Simulation summary

According to PBEsol on HSE06 geometries, copper on a lattice site in Ge (at the measured lattice, charge 0, spin 1/2, about Cs symmetry, nucleus: Ge with 4 Ge at 2.45 to 2.48 Å, 3.95 Å from the atom with the most spin, mean of 2 alike) (remark: probably depends on the cell's size; sensitive to the k-mesh; the isotropic part lacks core polarization) has an isotropic ⁷³Ge hyperfine coupling a of -2.24 MHz and an axial ⁷³Ge hyperfine coupling b (A∥ = a + 2b) of -0.89 MHz.